Calculated properties

LDA on r2SCAN+rVV10 geometries predicts that Sc_Al–V_N complex at the 180° (10-10) domain wall in wurtzite AlN (IDB* zigzag boundary, defect charge q = +1, at (0.333, 0.667, 0) and (0.333, 0.667, 0.5) in units of the non-polar parent's lattice vectors, sheet density of one defect per 93 Å², wall translated with a flat profile) (remark: not checked against measurements; uncorrected for its images' field, which can attract the wall) has an energy barrier for the domain wall to step through the defect in the easier direction of 2.624 eV, a barrier to the wall stepping through the defect in the less favorable direction of 3.128 eV, an overall energy barrier for the domain wall to pass the defect, easier direction of 3.222 eV and an overall migration barrier of the domain wall past the defect in the harder direction of 3.473 eV.

ωB97M-V without VV10//ωB97X-D3(BJ) predicts that gaseous NbF5(OH2) (name: aquapentafluoroniobium) (remark: not checked against measurements) has a static electronic polarizability (α_xx + α_yy + α_zz)/3 of 7.41 Å^3.

r2SCAN+rVV10//rev-vdW-DF2 gives Nb(CO)3(ads) on NbSi2(10-12) with Si termination (remark: the same calculation in rev-vdW-DF2 missed its lab check) a formation energy relative to Nb(s), CH4(g), H2O(g) and H2(g) of 4.68 eV.

HSE06 on r2SCAN+rVV10 geometries gives tetragonal ZrO2:La,Nb (P42/nmc, 6.25% La and 6.25% Nb relative to all cations) (coherent with the (001) plane of the polar phase at 0% biaxial strain, in its own most stable orientation, one SQS supercell (Zr28La2Nb2O64)) (remark: not checked against measurements) a calculated bandgap (counting any defect levels) of 4.83 eV.

HSE gives interstitial W in zinc-blende BP (F-43m) (remark: a lower state may be missing; spin-orbit coupling matters here, and is left out; less sure for a partly filled d or f shell; this method missed its lab check) an E(1+/0) - E_VBM of 0.75 eV and an E_CBM - E(1+/0) of 1.21 eV.

r2SCAN+rVV10 predicts that HfO2 in the monoclinic P21/c structure, Sn content 3.12% of cation sites, uncompensated oxygen-vacancy content 1.56% of oxygen sites (fully relaxed Hf31SnO63 supercell, one special quasi-random structure) (remark: not checked against measurements) has a relative energy with respect to the ferroelectric Pca2_1 phase of -32.1 meV per formula unit.

transition-state theory on r2SCAN+rVV10 gives one Ar atom in amorphous Al2O3 (at one cell's bottleneck, centred 2.03 Å from the nearest atom of the undisturbed glass, closest contact Ar to Al 2.37 Å) (remark: not checked against measurements; a learned potential made the glass; bonds of the glass change; the gas only turns or shifts at the saddle; uncertain by an order of magnitude or more; a real film may be far more permeable) a cell-specific log10 permeability (mol/(m s Pa), dilute gas, T = 25 °C) of -94.0, a cell-specific log10 permeability (mol/(m s Pa), dilute gas, T = 200 °C) of -64.6 and a cell-specific log10 permeability (mol/(m s Pa), dilute gas, T = 400 °C) of -49.6.

r2SCAN-D4 on a saddle from the learned potential OrbMol-v2 gives the addition MoO2F2(g) + CH3OH(g) → Mo(OHCH2O)(OH)F2(g) (remark: not checked against measurements; DFT didn't confirm this saddle) an electronic energy change from the separated reactants to the transition structure on the singlet potential energy surface of 256.7 kJ mol⁻¹.

r2SCAN+rVV10 gives trifluoroacetylacetone (enol) adsorbed on α-cristobalite SiO2(101) with 4.9 single silanols per nm² (adsorbed without dissociation, 0.61/nm²) (remark: this method missed its lab check) an adsorbate binding energy E_b (more negative = stronger binding) of -0.91 eV.

r²SCAN gives an O atom (bonded to 3 In and 1 Zn; 3.42 Å from the defect) at an O vacancy holding one H (charge -1; as H on metal; the missing O was bonded to 3 In and 1 Zn; nearest metals In at 1.7 Å, In at 2.3 Å, In at 2.5 Å, In at 2.5 Å and Zn at 3.5 Å) in a-In-Zn-O (cation ratio In:Zn = 1:1) (remark: such values missed their lab check; a learned potential made the glass; it may ionize in a larger cell; metals trap two of the electrons, and in HSE06 such forms are almost never as stable as charge +1) a NQCC C_Q for ¹⁷O of -1.43 MHz and an electric field gradient asymmetry parameter of 0.77.

rev-vdW-DF2//r2SCAN+rVV10 predicts that the reaction O-H* + MoO2Cl2 → O-MoO2Cl* + HCl (first ligand exchange) on OH/H-terminated Si(100)-(2×1), one of each per dimer, with all OH groups on the same side of the dimer row (1.18 nm² simulation cell) (remark: not checked against measurements) has an adsorption energy prior to reaction, negative for binding of -0.83 eV, an energy of reaction between isolated reactants and isolated products of -0.16 eV, a reaction energy excluding product desorption (separated reactants to adsorbed products) of -0.25 eV and a desorption energy of the gaseous product of 0.09 eV.

PBEsol (partly with r2SCAN force constants) + T-matrix and Boltzmann transport gives a Sb_In center in indium phosphide (q = +2, defect density 1×10²⁰ cm⁻³, without phonon-carrier scattering) (remark: the same calculation in r2SCAN missed its lab check on dopants that give free carriers; the defect's scattering is probably a little low) an average inverse phonon lifetime due to defects at 0.5 THz of 0.0075 ns⁻¹, an average inverse phonon lifetime due to defects at 1 THz of 0.16 ns⁻¹, an average inverse phonon lifetime due to defects at 1.5 THz of 8.2 ns⁻¹, an average inverse phonon lifetime due to defects at 2 THz of 47 ns⁻¹ and an average inverse phonon lifetime due to defects at 3 THz of 15 ns⁻¹.

r2SCAN + transition-state theory with r2SCAN vibrations gives silicon-on-vanadium-site plus vanadium monovacancy pair in vanadium disilicide (P6_222) (remark: this method missed its lab check on diffusion in compounds; a lower path may exist; uses lower magnetic states in which it wasn't relaxed) a log10 of the defect diffusion coefficient along the c axis in cm²/s at 300 °C of -40.4.

ωB97M-V//ωB97X-D3(BJ) predicts that the unimolecular decomposition PH2Br⁻ → H⁻ + PHBr in vacuum (remark: not checked against measurements) has a dissociation energy (T = 0 K) of 3.42 eV.

r2SCAN+rVV10 gives NH3 adsorbed on the clean MgO(100) surface (adsorbed without dissociation, 0.71/nm²) a min. d(N–Mg), adsorbate N to surface Mg of 2.23 angstrom and a largest change in d(N–H) from the free to the adsorbed molecule of 0.002 angstrom.

r2SCAN+rVV10 gives a C atom (bonded to 3 H and N; one of 6 alike) of intact adsorbed HfCp(NMe2)3 on hydroxylated monoclinic HfO2 (-111) facet with 2.3 terminal OH and 2.3 μ-OH groups per nm² (adsorbate coverage of 0.76 per nm²) a shortest C–H bond length of 1.09 angstrom, a longest C-H bond distance of 1.11 angstrom, an interatomic distance between bonded C and N atoms of 1.49 angstrom and a z coordinate relative to the highest non-hydrogen atom of the slab without adsorbate of 1.1 angstrom.